compound, space group, system, theory, remark, net magnetic moment [μB per atom], experimental value
Fe7Pt2Co5, No. 123, at p = 3 GPa, r²SCAN, -, 2.15, -
SrVF6, No. 166, keeping the BaVF6 lattice, GAM, -, 0.12, -
Cs2NaVClF5, No. 107, ferromagnetic (110) planes stacked antiferromagnetically, r²SCAN, -, 0.00, -
FePt4Pd, No. 123, collinear up-up-down state, r²SCAN, -, 0.25, -
TiVPtS6, No. 8, -2% (010) biaxial strain, DFT-LDA, -, 0.11, -
Fe7Pb, I4/mmm, -, GGA-PBEsol, -, 2.03, -
Co3N, P6322, spins alternating (0001) planes, DFT-LDA, -, 0.00, -
Ir2Co5Ni3, No. 156, -, GGA-PBEsol, -, 1.08, -
MnFe2SiGe, No. 6, -, HSEsol, -, 1.72, -
Co3Al4, No. 139, -, r²SCAN+rVV10, -, 0.52, -
Na3Mn2BiO6, No. 5, -, HSE, -, 0.00, -
Ta5Fe4Co, No. 123, -, GGA-PBEsol, -, 0.51, -
FeCoIn, No. 194, -, r²SCAN, -, 1.39, -
LuNi5, No. 191, "+3% strain along [0001], no Poisson relaxation", GGA-PBEsol, -, 0.25, -
K2LiTiCl6, No. 164, -, PBEsol0, -, 0.10, -
CoCu, No. 156, at p = 2 GPa, r²SCAN+rVV10, -, 0.86, -
FePdAs, P4/nmm, on the lattice of FePdP, HSE, -, 0.52, -
Cu2GaFeO4, No. 187, -, r²SCAN, -, 0.62, -
Pb2Cr3As2O2, No. 119, "-3% biaxial strain parallel to (001), zero out-of-plane strain", HSE, -, 0.39, -
Fe2Au6Ag, No. 12, -, DFT-LDA, -, 0.71, -
AlB2-type CrB2, P6/mmm, -1% biaxial strain in the (0001) plane, vdW-DF2, -, 0.32, -
CaMn2P2, No. 139, "+1% biaxial strain parallel to (001), zero out-of-plane strain", TM, -, 0.46, -
U2Pt2Sn, No. 127, +4.5% [100]/[001] shear strain, DFT-LDA, -, 0.68, -
La2Ru3CoZn4, P-4m2, -, PBEsol+SOC, doubtful, 0.10, -
FePt2Ni, P4/mmm, -1% uniaxial strain along [100], GGA-PBEsol, -, 1.16, -
Cu2GaMnSe4, No. 5, -, GGA-PBEsol, -, 0.50, -
Mn3NbZn8, No. 156, -, vdW-DF2, doubtful: the result may owe much to the strain of another method's geometry, 0.65, -
NbAu2Co, No. 123, -, HSE, doubtful: the cell isn't fully relaxed, 0.58, -
Ni5Al, No. 59, -, GGA-PBEsol, -, 0.18, -
Cu2Sb-type MnAlGe, P4/nmm, -1% uniaxial strain along [100], TASK, -, 0.98, "unstrained MnAlGe (Cu2Sb type, P4/nmm): saturation moment per atom 0.567 μB"
BaMnCO3F2, No. 176, FM, DFT-LDA, -, 0.62, -
CrMnCo4Al2, No. 166, -, r²SCAN, -, 0.88, -